dimerized Si(100) (2×1) with a monolayer of H, one on each dimer atom, F atom (bonded to Si of the surface; one of 2 alike) of reacted XeF2 (split into Xe (with no bond to the surface) and 2 × F (on Si)), coverage 0.85 per nm² by r2SCAN on r2SCAN+rVV10 geometries (remark: other products may be lower) => Bader effective charge of fluorine in the ground state -0.88 e, q_Bader(F) with the core hole (hole charge included) -0.07 e, Bader electrons gained by the adsorbate upon core-hole creation (overestimates the charge transfer) 0.17
amorphous Al2O3 with 7.2 OH groups/nm², F atom (bonded to Si; F-Si 1.69 Å; one of 3 alike) of intact adsorbed SiF4, coverage 0.90 per nm² by r2SCAN on r2SCAN+rVV10 geometries (remark: one small patch, and a learned potential made the glass; the surface is metastable, as it has a lower form; a bond of the surface opens) => Bader effective charge of fluorine in the ground state -0.87 e, q_Bader(F) with the core hole (hole charge included) -0.06 e, Bader electrons gained by the adsorbate upon core-hole creation (overestimates the charge transfer) 0.12, difference between the highest and lowest initial-state F 1s shifts of like atoms 0.43 eV
GaN(0001) slab with three F adatoms per four first-layer Ga atoms, surface F atom (bonded to Ga; level with the surface's top heavy atom; one of 3 alike) by r2SCAN on r2SCAN+rVV10 geometries (remark: the slab has an unscreened polarization field) => Bader effective charge of fluorine in the ground state -0.74 e, q_Bader(F) with the core hole (hole charge included) 0.03 e
O-precovered Ru(0001) (0.25 ML, hcp sites, 2×2), F atom (bonded to Si, and to Ru of the surface) of intact adsorbed SiMe3F, coverage 0.99 per nm² by r2SCAN on r2SCAN+rVV10 geometries => Bader effective charge of fluorine in the ground state -0.86 e, q_Bader(F) with the core hole (hole charge included) -0.09 e, Bader electrons gained by the adsorbate upon core-hole creation (overestimates the charge transfer) 0.18
single F atom inserted into amorphous Ru50Ta50, in one cell, at the highest saddle of the easiest endless path, with nearby atoms Ta 2.07, Ta 2.08, Ru 2.18 Å away by r2SCAN meta-GGA (remark: a learned potential made the glass) => Bader charge Q_B of fluorine -0.81 e, F partial volume (approx.) 9.3 Å^3, maximum atomic displacement in the host (occurring for Ru) 1.31 angstrom
clean monoclinic HfO2(-111) slab, F atom (in F5Mo; bonded to Mo; one of 3 alike) of reacted MoF6 (split into F5Mo (on Hf and O) and F (on Hf)), coverage 0.76 per nm² by r2SCAN on r2SCAN+rVV10 geometries (remark: other products may be lower; less sure, as electrons probably drifted into a level that the hole pulls down) => q_Bader(F) with the core hole (hole charge included) 0.05 e, Bader electrons gained by the adsorbate upon core-hole creation (overestimates the charge transfer) 0.40
Co (Fm-3m), point defect F_i, ferromagnetic, most stable site, F next to 4 Co by RPBE => QTAIM atomic charge q(F) -0.72 e, V_Bader(F) 7.7 Å^3, local magnetic moment on F 0.08 μB, defect-induced change in the total magnetic moment -0.1 μB
ZnTe (F-43m), F solute atom at an Te lattice site, coherent TB on (111),, a rotation twin, charge +1 by r2SCAN meta-GGA => QTAIM charge of F in the site adjacent to the fault plane -0.79 e, nearest-neighbor distance of F on the site nearest the fault plane 2.005 angstrom, Q_Bader(F), far from the fault -0.79 e, distance between F and its closest neighboring atom, far from the fault 2.001 angstrom
Ir(111) with a quarter monolayer of O adsorbed at fcc hollows in a (2×2) pattern, F atom (bonded to C; one of 2 alike) of intact adsorbed CF2, coverage 0.98 per nm² by r2SCAN on r2SCAN+rVV10 geometries (remark: at best metastable, as a reacted form is lower) => Bader effective charge of fluorine in the ground state -0.65 e, q_Bader(F) with the core hole (hole charge included) 0.03 e, Bader electrons gained by the adsorbate upon core-hole creation (overestimates the charge transfer) 0.70
dried a-SiO2 with strained, exposed Si atoms and 1.4 free OH groups per nm², F atom (bonded to Xe, and to Si of the surface) of intact adsorbed XeF2, coverage 0.69 per nm² by r2SCAN on r2SCAN+rVV10 geometries (remark: one small patch, and a learned potential made the glass; the surface is metastable, as it has a lower form; at best metastable, as a reacted form is lower; less sure, as electrons probably drifted into a level that the hole pulls down) => q_Bader(F) with the core hole (hole charge included) -0.04 e, Bader electrons gained by the adsorbate upon core-hole creation (overestimates the charge transfer) 0.29
CoSi2(111) without adsorbates, its outer trilayer consisting of one Co plane between two Si planes, F atom (bonded to Si of the surface) of reacted WF6 (split into F5W (on Co and Si) and F (on Si)), coverage 0.91 per nm² by r2SCAN on r2SCAN+rVV10 geometries (remark: other products may be lower) => Bader effective charge of fluorine in the ground state -0.85 e, q_Bader(F) with the core hole (hole charge included) -0.09 e, Bader electrons gained by the adsorbate upon core-hole creation (overestimates the charge transfer) 0.37
monoclinic ZrO2 (P21/c), F on O's site next to a vacancy of O, charge -1, on the O site with 4 Zr at 2.15 to 2.27 Å and the O site with 3 Zr at 2.05 to 2.16 Å, atom: F with 3 Zr at 2.13 to 2.28 Å and 3 O at 2.54 to 2.71 Å, part of the defect by r2SCAN meta-GGA => ground-state partial charge on fluorine from Bader analysis -0.81 e